## Sc$_2$ZnSnN$_4$ [Pm, monoclinic], neutral N vacancy defect (next to 3 Sc and 1 Sn), 32-atom cell, from the pure elements
DFT-LDA results
remark: doubtful: it includes the strain energy of another functional's geometry
formation energy: 3.64 eV

## CoTeBr [Pmmn, orthorhombic], neutral Te on the Co site, 24-atom cell, from the pure elements
BEEF-vdW results
remark: doubtful: it includes the strain energy of another functional's geometry
formation energy: 1.34 eV